DFT results

A neutral Ir-site vacancy in barium platinum iridium germanide (BaPtIrGe2) (No. 119) (25-atom cell, from the pure elements) was studied in rev-vdW-DF2 (remark: doubtful: it includes the strain energy of another functional's geometry), where its formation energy equals 0.45 eV.

A neutral Sn-site vacancy in Ta3V4Sn intermetallic (No. 123) (32-atom cell, from the pure elements) was studied in r2SCAN+SOC (remark: doubtful: it includes the strain energy of another functional's geometry), where its formation energy equals 4.33 eV.

A neutral Al vacancy (site 4 of 4) in Al4AsSb3 (P3m1) (72-atom cell, from the pure elements) was studied in r2SCAN (remark: doubtful), where its formation energy equals 2.62 eV.

A neutral Pd-on-Ca antisite in Ca2Pt3PdSi4 (C222) (30-atom cell, from the pure elements) was studied in SG4 (remark: doubtful: it includes the strain energy of another functional's geometry), where its formation energy equals 2.71 eV.

Within r2SCAN+rVV10, neutral Ni on the Au site in Ni2AuSn2 intermetallic (No. 156) (30-atom cell, from the pure elements) is found to have a formation energy of 0.11 eV.

Neutral Sn on the S site in palladium tin sulfide (Pd3Sn2S2) (No. 199) (28-atom cell, from the pure elements) was studied in r2SCAN, where its formation energy equals 0.91 eV.

A neutral Cu-on-Rh antisite (11-fold site) in CuRh2Sn2 (Pmma) (30-atom cell, from the pure elements) was studied in r2SCAN, where its formation energy equals 1.01 eV.

A neutral Sb-site vacancy (site 2 of 6) in indium gallium aluminum antimonide (InGaAl2Sb4) (No. 38) (32-atom cell, from the pure elements) was studied in r2SCAN, where its formation energy equals 3.17 eV.

Neutral In on the Ca site in Ca2Pt3InGa4 intermetallic (No. 115) (30-atom cell, from the pure elements) was studied in MACE-MPA-0 (machine-learned potential), where its formation energy equals 2.13 eV.

Within SevenNet-0 (machine-learned potential), neutral Y on the Ga site in yttrium gallium iodide (YGaI4) (No. 12) (36-atom cell, from the pure elements) (remark: doubtful: it includes the strain energy of another functional's geometry) is found to have a formation energy of -1.87 eV.

A neutral Sb-site vacancy (next to 4 In) in In5Al2P4Sb3 (No. 8) (42-atom cell, from the pure elements) was studied in optB88-vdW (remark: doubtful: it includes the strain energy of another functional's geometry), where its formation energy equals 0.56 eV.

Within HSE06, a neutral N vacancy (site 2 of 3) in HfTi7N4 (Imm2) (36-atom cell, from the pure elements) (remark: doubtful: it includes the strain energy of another functional's geometry) is found to have a formation energy of 4.41 eV.

Within SevenNet-l3i5 (machine-learned potential), a neutral Ti-site vacancy (next to 2 Ga, 8 Ti and 2 Zn) in Ti6ZnGa intermetallic (No. 123) (32-atom cell, from the pure elements) is found to have a formation energy of 1.40 eV.

Neutral In on the Pd site (site 1 of 5) in WPd12In3 intermetallic (No. 123) (32-atom cell, from the pure elements) was studied in rev-vdW-DF2 (remark: doubtful: it includes the strain energy of another functional's geometry), where its formation energy equals 1.15 eV.

A neutral O-site vacancy (next to 2 Mg and 2 Zn) in magnesium cadmium zinc oxide (Mg2CdZn2O5) (No. 5) (30-atom cell, from the pure elements) was studied in PBEsol, where its formation energy equals 4.69 eV.

Within LDA, a neutral H interstitial in Ti2NbRuAl4 (Pmmm) (32-atom cell, from the pure elements) (remark: doubtful: it includes the strain energy of another functional's geometry) is found to have a formation energy of -0.21 eV.

A neutral Te-site vacancy in Zn3S2Te (No. 160) (24-atom cell, from the pure elements) was studied in r2SCAN, where its formation energy equals 2.54 eV.

Within SCAN, a neutral Ta-on-Nb antisite in TaNbO5 (P2/m) (28-atom cell, from the pure elements) (remark: doubtful: it includes the strain energy of another functional's geometry) is found to have a formation energy of -1.14 eV.

A neutral Ag-site vacancy (next to 4 Ag, 8 Ba and 2 Pd) in Ba6PdAg5 intermetallic (No. 12) (36-atom cell, from the pure elements) was studied in r2SCAN+D3(BJ)-ATM, where its formation energy equals 0.41 eV.

Within HSE06, a neutral Pd vacancy in PdCu6 (R-3m) (28-atom cell, Cu-rich) (remark: doubtful: it includes the strain energy of another functional's geometry) is found to have a formation energy of 0.75 eV.

Within PET-OMat-S (machine-learned potential), a neutral Fe-site vacancy in TaFePt2 intermetallic (No. 139) (36-atom cell, from the pure elements) is found to have a formation energy of 1.00 eV.

Within r2SCAN, neutral Zn on the Te site (site 3 of 3) in MgZn5S3Te3 (No. 156) (36-atom cell, from the pure elements) is found to have a formation energy of 3.66 eV.

A neutral Pt vacancy in PtNi3Al4 (I4/mmm) (32-atom cell, from the pure elements) was studied in MACE-MPA-0 (machine-learned potential), where its formation energy equals 2.25 eV.

Within SG4, neutral N on the C site in Ti2Nb3CN4 (No. 187) (40-atom cell, from the pure elements) (remark: doubtful: it includes the strain energy of another functional's geometry) is found to have a formation energy of -2.54 eV.